Computed values

Calculations on the reaction Ge-H* + SiH2Cl2 → Ge-Cl* + SiH3Cl on Si0.5Ge0.5(100)-2×1 surface with one hydrogen atom bonded to each end of every dimer (1.22 nm² slab cell, gas phase at 10 Pa) with transition-state theory on ωB97M-V//r2SCAN+rVV10 (remark: r2SCAN+rVV10 missed its lab check on sticking probabilities; one random arrangement of the alloy) yield an Arrhenius activation energy Ea with the adsorbed state as initial state, T = 250 °C of 1.52 eV, a log10 k_fwd (k_fwd in s⁻¹, adsorbed reactant) at 250 °C of -2.4, a log10 of the rate constant of the reverse reaction in s⁻¹ at 250 °C of -0.3 and a decadic logarithm of the reaction probability per incident molecule at 250 °C of -15.5.
With HSE06 (partly with r2SCAN force constants) + T-matrix and Boltzmann transport, we obtain for Ta_{Sn} in rutile stannic oxide (N_defect = 1e20 cm^-3, charge state +1, free-carrier scattering omitted) (remark: the same calculation in r2SCAN missed its lab check on dopants that give free carriers; the defect's scattering is probably a little low) a κ_lat perpendicular to c at room temperature of 32.6 W/m·K and a c-axis lattice thermal conductivity κL at room temperature of 48.2 W/m·K.
With B2GP-PLYP-D3(BJ)//ωB97X-D3(BJ), we obtain for the dissociation of an isolated SiF3I molecule into SiF3 and I⁻ upon capture of a free electron (remark: not checked against measurements) a 0 K thermochemical threshold energy of 0.43 eV.
With CCSD(T)//ωB97X-D3(BJ), we obtain for the vapor-phase elimination of atomic Cl from MoCl(CO) to give Mo(CO) (remark: not checked against measurements) a dissociation energy at 0 K of 4.82 eV.
With RPBE//rev-vdW-DF2, we obtain for scission of surface-bound AlH(CH3)F into surface-bound AlHF and CH3 on the Al/Ir termination of IrAl(110) (remark: this method puts whole depositions too far uphill; a bond is so stretched that an adsorbate may be little more than its pieces) a reaction energy with each species adsorbed separately of 0.28 eV.
With ωB97M(2)//PBE0-D3(BJ), we obtain for the gas-phase reaction NbF4(hmds) → NbF4 + hmds (hmds: bis(trimethylsilyl)amido) (remark: not checked against measurements) a bond dissociation enthalpy (BDE) at 298 K of 391.4 kJ/mol.
With ωB97M-V/SMD//B3LYP-D4, we obtain for the second transition state in the aqueous cleavage of the Ge-O bond of Ge(OH)3-OSi(OH)3 (a cluster model of SiGe's oxide) by HCl (3 further explicit waters, etchant at 1 mol/L, its parts already together, associative path; at this point: H transfer) a Ge–O(leaving group) Wiberg bond index of 0.42, an intrinsic atomic orbital (IAO) charge on the Ge center of 1.61 e and a leaving O atom charge (IAO) of -0.90 e.
With scalar-relativistic CCSD(T), we obtain for a two-atom system of uncharged V and I in free space (spin-polarized (unrestricted), lowest state found) (remark: unlike r2SCAN's) a Nα − Nβ at R = 1.5 Å of 2 and a Nα − Nβ at R = 1.6 Å of 2.